{"formula": "bare amorphous InGaZnO4", "case": "surface In atom (bonded to 4 O, and to F of the adsorbate; 4.1 Å below the adsorbate-free surface's top heavy atom) beside reacted HF (split into F (on In and Zn) and H (on O)), coverage 0.86 per nm²", "xc": "r2SCAN ΔSCF on r2SCAN+rVV10 geometries", "remark": "its lab check passed, but had no case like this; one small patch, and a learned potential made the glass; other products may be lower", "core-level In 3d5/2 binding-energy shift (relative to the substrate's own line) [eV]": 0.38, "initial-state part of the In 3d5/2 shift (relative to the substrate's own line) [eV]": 0.36, "final-state (screening) part of the In 3d5/2 shift (relative to the substrate's own line) [eV]": 0.02}
{"formula": "bare InP(110)", "case": "surface In atom (bonded to 3 P, and to N of the adsorbate; 0.1 Å below the adsorbate-free surface's top heavy atom; one of 2 alike) beside the adsorbed product of the step Hf(NMe2)4 → Hf(NMe2)3* + NMe2*, coverage 0.68 per nm²", "xc": "HSE06 ΔSCF on r2SCAN+rVV10 geometries", "remark": "its lab check passed, but had no case like this; the product may have lower forms", "core-level In 3d5/2 binding-energy shift (relative to the substrate's own line) [eV]": -0.26}
{"formula": "surface-fluorinated (111)-oriented bixbyite In2O3 (fluorine areal density 10.1 nm⁻²)", "case": "surface In atom (bonded to 3 O and 4 F; 1.9 Å below the surface's top heavy atom)", "xc": "r2SCAN ΔSCF on r2SCAN+rVV10 geometries", "remark": "its lab check passed, but had no case like this; one of several forms of this termination", "core-level In 3d5/2 binding-energy shift (relative to the substrate's own line) [eV]": 0.68, "initial-state part of the In 3d5/2 shift (relative to the substrate's own line) [eV]": 0.29, "final-state (screening) part of the In 3d5/2 shift (relative to the substrate's own line) [eV]": 0.39}
{"formula": "Si0.5Ge0.5(100) with Si–OH and Ge–H on every dimer, alternating sides along the dimer row", "case": "In atom (in C2H6In; bonded to 2 C, and to O and Ge of the surface) of reacted InMe3 (split into C2H6In (on Ge and O) and CH3 (on Si)), coverage 0.82 per nm²", "xc": "PBEsol ΔSCF on r2SCAN+rVV10 geometries", "remark": "not checked against measurements; one random arrangement of the alloy; other products may be lower", "core-level In 3d5/2 binding-energy shift (relative to In bonded to 3 C in gaseous InMe3) [eV]": -1.76}
{"formula": "RuAl(110) (clean surface)", "case": "In atom (in ClIn; bonded to Cl, and to 2 Ru of the surface) of reacted InCl3 (split into ClIn (on Ru) and 2 × Cl (on Al and Ru)), coverage 1.00 per nm²", "xc": "r2SCAN ΔSCF on r2SCAN+rVV10 geometries", "remark": "not checked against measurements; other products may be lower", "core-level In 3d5/2 binding-energy shift (relative to In bonded to 3 Cl in gaseous InCl3, after adding the adsorbate-free surface's work function) [eV]": -4.75, "initial-state part of the In 3d5/2 shift (relative to In bonded to 3 Cl in gaseous InCl3, after adding the adsorbate-free surface's work function) [eV]": -1.52, "final-state (screening) part of the In 3d5/2 shift (relative to In bonded to 3 Cl in gaseous InCl3, after adding the adsorbate-free surface's work function) [eV]": -3.23}
{"formula": "gaseous indium triiodide (InI3)", "case": "In atom (bonded to 3 I), isolated molecule", "xc": "RPBE ΔSCF on r2SCAN+rVV10 geometries", "remark": "its lab check passed, but lacked some of these elements", "core-level In 3d5/2 binding-energy shift (relative to In bonded to 3 C in gaseous InMe3) [eV]": 1.77}
{"formula": "Si(111), with one Cl on each top Si atom", "case": "In atom (in C2H6In; bonded to 2 C, and to Cl of the surface) of reacted InMe3 (split into C2H6ClIn (with Cl from the slab, with no bond to the surface) and CH3 (on Si)), coverage 0.87 per nm²", "xc": "r2SCAN ΔSCF on r2SCAN+rVV10 geometries", "remark": "not checked against measurements; other products may be lower", "core-level In 3d5/2 binding-energy shift (relative to In bonded to 3 C in gaseous InMe3) [eV]": -0.29, "initial-state part of the In 3d5/2 shift (relative to In bonded to 3 C in gaseous InMe3) [eV]": 0.89, "final-state (screening) part of the In 3d5/2 shift (relative to In bonded to 3 C in gaseous InMe3) [eV]": -1.18}
{"formula": "OH-terminated α-cristobalite SiO2(101) bearing 4.9 single Si–OH groups per square nanometer", "case": "In atom (in C2H6InO3; bonded to 2 C, and to O of the surface) of the adsorbed product of the step O-InMe2* + O3 → O-InMe(CH2-OOOH)* (earlier: InMe3 binds at O-H and loses Me as CH4), coverage 0.61 per nm²", "xc": "r2SCAN ΔSCF on r2SCAN+rVV10 geometries", "remark": "not checked against measurements; the product may have lower forms", "core-level In 3d5/2 binding-energy shift (relative to In bonded to 3 C in gaseous InMe3) [eV]": 0.29, "initial-state part of the In 3d5/2 shift (relative to In bonded to 3 C in gaseous InMe3) [eV]": 0.97, "final-state (screening) part of the In 3d5/2 shift (relative to In bonded to 3 C in gaseous InMe3) [eV]": -0.68}
{"formula": "adsorbate-free Ir(111)", "case": "In atom (in CH3In; bonded to C, and to 3 Ir of the surface) of reacted InMe3 (split into CH3In (on Ir) and 2 × CH3 (on Ir)), coverage 0.98 per nm²", "xc": "PBEsol ΔSCF on r2SCAN+rVV10 geometries", "remark": "not checked against measurements; other products may be lower", "core-level In 3d5/2 binding-energy shift (relative to In bonded to 3 C in gaseous InMe3, after adding the adsorbate-free surface's work function) [eV]": -1.04}
{"formula": "bare monoclinic HfO2(-111)", "case": "In atom (bonded to 3 C, and to O of the surface) of intact adsorbed InMe3, coverage 0.76 per nm²", "xc": "r2SCAN ΔSCF on r2SCAN+rVV10 geometries", "remark": "not checked against measurements", "core-level In 3d5/2 binding-energy shift (relative to In bonded to 3 C in gaseous InMe3) [eV]": -1.39, "initial-state part of the In 3d5/2 shift (relative to In bonded to 3 C in gaseous InMe3) [eV]": -0.14, "final-state (screening) part of the In 3d5/2 shift (relative to In bonded to 3 C in gaseous InMe3) [eV]": -1.25}
{"formula": "gaseous tris(N,N'-diisopropylformamidinato)indium (In(iPr-fmd)3)", "case": "In atom (bonded to 6 N), isolated molecule", "xc": "HSE06 ΔSCF on r2SCAN+rVV10 geometries", "remark": "its lab check passed, but lacked some of these elements", "core-level In 3d5/2 binding-energy shift (relative to In bonded to 3 C in gaseous InMe3) [eV]": -1.26}
{"formula": "gaseous (3-dimethylaminopropyl)dimethylindium (InMe2(dmp))", "case": "In atom (bonded to 3 C and N), isolated molecule", "xc": "r2SCAN ΔSCF on r2SCAN+rVV10 geometries", "remark": "its lab check passed, but lacked some of these elements", "core-level In 3d5/2 binding-energy shift (relative to In bonded to 3 C in gaseous InMe3) [eV]": -1.33, "initial-state part of the In 3d5/2 shift (relative to In bonded to 3 C in gaseous InMe3) [eV]": -0.98, "final-state (screening) part of the In 3d5/2 shift (relative to In bonded to 3 C in gaseous InMe3) [eV]": -0.35}
{"formula": "β-Si3N4(0001) surface with 6.0 NH2 and 6.0 NH groups per nm²", "case": "In atom (in CH5InN; bonded to N and C, and to 3 N of the surface) of the adsorbed product of the step N-InMe2* + NH3 → N-InMe(NH2)* + CH4 (earlier: InMe3 binds at N-H and loses Me as CH4), coverage 0.67 per nm²", "xc": "PBEsol ΔSCF on r2SCAN+rVV10 geometries", "remark": "not checked against measurements; the product may have lower forms", "core-level In 3d5/2 binding-energy shift (relative to In bonded to 3 C in gaseous InMe3) [eV]": -2.55}
{"formula": "gaseous (bis(trimethylsilyl)amido)diethylindium (InEt2(hmds))", "case": "In atom (bonded to N and 2 C), isolated molecule", "xc": "RPBE ΔSCF on r2SCAN+rVV10 geometries", "remark": "its lab check passed, but lacked some of these elements", "core-level In 3d5/2 binding-energy shift (relative to In bonded to 3 C in gaseous InMe3) [eV]": -0.26}
{"formula": "amorphous Al2O3 with 7.2 OH per nm²", "case": "In atom (bonded to 3 C, and to O of the surface) of intact adsorbed InMe3, coverage 0.90 per nm²", "xc": "HSE06 ΔSCF on r2SCAN+rVV10 geometries", "remark": "not checked against measurements; one small patch, and a learned potential made the glass; the surface is metastable, as it has a lower form; at best metastable, as a reacted form is lower; a bond of the surface opens", "core-level In 3d5/2 binding-energy shift (relative to In bonded to 3 C in gaseous InMe3) [eV]": -2.00}
{"formula": "(111) face of TiN with a full O adlayer, one-third H-capped, occupying the positions of the missing next N layer", "case": "In atom (bonded to 3 C, and to O of the surface) of intact adsorbed InMe3, coverage 1.08 per nm²", "xc": "RPBE ΔSCF on r2SCAN+rVV10 geometries", "remark": "not checked against measurements; an idealized termination; the hole is probably overscreened in this small cell", "core-level In 3d5/2 binding-energy shift (relative to In bonded to 3 C in gaseous InMe3, after adding the adsorbate-free surface's work function) [eV]": -2.68}